First-principles data

- SiH2 adsorbed on amorphous HfO2 with 6.7 OH per nm², coverage 0.84 per nm², intact: r²SCAN+rVV10 (remark: one small patch, and a learned potential made the glass; at best metastable, as a reacted form is lower in r2SCAN+rVV10; a bond of the surface opens) shortest bond from adsorbate Si to surface Hf 2.61 Å, shortest bond from adsorbate H to surface Hf 2.21 Å, shortest bond from adsorbate Si to surface O 1.75 Å, largest change in Si-H bond length on adsorption 0.141 Å